Compound & Space group & Case & Functional & Remark & Aluminum-27 nuclear quadrupole coupling eQV_zz/h [MHz] & Spin density integrated over the atom's Voronoi cell [electrons] \\
\hline
alpha-Al2O3 & R-3c & interstitial C, charge +1, spin 1/2, about C1 symmetry, nucleus: Al with 5 O at 1.80 to 2.06 Å and 1 C at 1.86 Å, 1.86 Å from the atom with the most spin & DD-PBE0 on HSE06 geometries & this charge is never the stable one & -19.5 & 0.006 \\
wurtzite AlN & P63mc & Ge on N's site, charge +2, spin 3/2, about C3v symmetry, nucleus: Al with 4 N at 1.86 to 1.90 Å, 4.9 Å from the atom with the most spin, mean of 6 alike & DD-PBE0 on HSE06 geometries & - & -3.79 & 0.006 \\